crystal & space group & case & theory & remark & result \\
\hline
monoclinic HfO₂ & - & nearest-neighbor S_{O}–W_{Hf} pair & HSE06 & some electrons of S_O–W_Hf(-3) may be the host's own; a level of S_O–W_Hf may be missing & net spin moment (charge -3) 1 μB \\
zircon-type HfSiO₄ & - & Va_{Hf} & HSE06 & the host may rearrange around v_Hf(+2) & net spin moment (charge +2) 2 μB \\
α-Al₂O₃ & R3̄c & nearest-neighbor C_{Al}–Hᵢ pair & HSE06 & C_Al–H_i(-2) has rearranged away from the named sites & net spin moment (charge -2) 0 μB \\
Si & - & nearest-neighbor Al_{Si}–Au_{Si} pair & HSE06 & - & net spin moment (charge +1) 1 μB; net spin moment (charge -1) 1 μB; net spin moment (charge -2) 0 μB \\
monoclinic ZrO2 & P21/c & Ge on Zr's site next to Ta on Zr's site & HSE06 & - & net spin moment (charge +2) 1 μB; net spin moment (charge +1) 0 μB; net spin moment (charge -1) 0 μB \\
α-quartz SiO2 & P3221 & Zr on Si's site next to a vacancy of Si & HSE06 & Zr_Si–v_Si(-4) can rearrange into a lower defect; Zr_Si–v_Si(-4) has rearranged away from the named sites; Zr_Si–v_Si(-4) may not be converged; Zr_Si–v_Si can rearrange into a lower defect & net spin moment (charge -4) 0 μB \\
4H-SiC & - & nearest-neighbor P_{Si}–Ti_{Si} pair & HSE06 & - & net spin moment (charge +1) 0 μB; net spin moment (charge 0) 1 μB \\
ZnSe & - & nearest-neighbor In_{Zn}–N_{Se} pair & HSE06 & - & net spin moment (charge 0) 0 μB \\
GaN & - & nearest-neighbor As_{N}–Ca_{Ga} pair & HSE06 & As_N–Ca_Ga(+4) can rearrange into a lower defect; As_N–Ca_Ga(+4) may not be converged; As_N–Ca_Ga can rearrange into a lower defect; the host may rearrange around As_N–Ca_Ga(+4) & net spin moment (charge +4) 1 μB \\
InGaZnO₄ & P2/m & nearest-neighbor F_{O}–N_{O} pair, an ordered alloy & HSE06 & F_O–N_O(+4) may not be converged & net spin moment (charge +4) 2 μB \\
InP & - & nearest-neighbor P_{In}–Sn_{In} pair & HSE06 & - & net spin moment (charge +3) 0 μB; net spin moment (charge +2) 1 μB; net spin moment (charge +1) 0 μB \\
ZnO & - & nearest-neighbor F_{O}–S_{O} pair & HSE06 & - & net spin moment (charge +1) 0 μB \\
β-Ga2O3 & C2/m & In on Ga's site next to N on O's site & HSE06 & In_Ga–N_O(+5) can rearrange into a lower defect; the host may rearrange around In_Ga–N_O(+5); In_Ga–N_O(+5) may not be converged & net spin moment (charge +5) 0 μB \\
2H-WSe₂ & - & nearest-neighbor N_{Se}–Re_{W} pair & HSE06 & - & net spin moment (charge 0) 0 μB \\
HfZrO4 & Pc & La on Hf's site next to La on Zr's site, an ordered alloy & HSE06 & - & net spin moment (charge 0) 0 μB; net spin moment (charge -2) 0 μB \\
bixbyite In₂O₃ & - & nearest-neighbor Zn_{In}–Va_{In} pair & HSE06 & the host may rearrange around Zn_In–v_In(+1); another spin is within 0.1 eV & net spin moment (charge +1) 3 μB \\
AlN & - & nearest-neighbor Si_{Al}–Va_{N} pair & HSE06 & - & net spin moment (charge +2) 0 μB; net spin moment (charge +1) 1 μB; net spin moment (charge 0) 0 μB; net spin moment (charge -1) 1 μB; net spin moment (charge -3) 1 μB \\
GaAs & - & nearest-neighbor Ga_{As}–Hᵢ pair & HSE06 & another spin is within 0.1 eV & net spin moment (charge +1) 0 μB \\
cubic BAs & - & nearest-neighbor As_{B}–Si_{B} pair & HSE06 & - & net spin moment (charge +3) 0 μB; net spin moment (charge +2) 1 μB; net spin moment (charge +1) 0 μB; net spin moment (charge 0) 1 μB; net spin moment (charge -1) 0 μB \\
hexagonal La2O3 & P-3m1 & Al on La's site next to a vacancy of La & HSE06 & the host may rearrange around Al_La–v_La(0); Al_La–v_La can rearrange into a lower defect & net spin moment (charge 0) 1 μB \\
zinc-blende GaP & F-43m & O on P's site next to S on P's site & HSE06 & - & net spin moment (charge +2) 0 μB \\